DFT results

Compound, Space group, Case, Theory, Remark, Result
Ni2PtF8(001) slab, "C2/m, monoclinic", film 8.3 angstroms in thickness, PBEsol, not the ground state, surface energy σ 0.11 J/m2
MgLaYAg, P4mm, "(110) surface, 10.6 Å film", PBEsol, -, surface energy σ 0.99 J/m2
Cd2Zn4S3Te3, P3m1, -, HISS, -, calculated max. energy gap near E_F 1.167 eV; calculated highest occupied to lowest unoccupied eigenvalue gap 1.167 eV
VCrRuGa, "F-43m, cubic", -, PBEsol, doubtful, Θ_D (elastic) 461.8 K
ZrNbW2N4, "P-6m2, hexagonal", "neutral W-on-Nb antisite defect, pure-element reservoirs, 32-atom supercell", PBEsol, doubtful, defect formation energy 2.37 eV
Ag2ZrCl6, R-3, "(0001) surface, 17.5 Å film", PBEsol, -, electron affinity 4.47 eV
suredaite (PbSnS3), -, "(010) surface plane, film 3.9 angstroms in thickness", PBEsol, -, mean nearest-neighbour distance 2.462 Å; separation of the film's two opposite outermost atomic planes 2.990 Å; shortest interatomic distance d_min 2.375 Å
LiYCu2P2(10-10) slab, "P-3m1, trigonal", film 10.2 angstroms in thickness, PBEsol, -, calculated energy gap 0.00 eV
PdAl, "P213, cubic", "Cu incorporated on the Al sublattice, 1 in every 16 substituted", r²SCAN, -, "near-Fermi-level density of states (DOS, window half-width ≈ 0.4 eV) 0.322 states/eV per atom"
Sc4In2AlN7, "Imm2, orthorhombic", "neutral N vacancy defect (site 2 of 7), pure-element reservoirs, 28-atom supercell", r²SCAN, -, defect formation energy 3.49 eV
Ti3MoAl2, "P-3m1, trigonal", "neutral Mo-on-Al antisite defect, pure-element reservoirs, 54-atom supercell", rev-vdW-DF2, doubtful: it includes the strain energy of another functional's geometry, defect formation energy 0.33 eV
GaAlBAs3, "Cm, monoclinic", -, PET-OMAD-S (machine-learned potential), -, volume per atom 19.4 Å³ per atom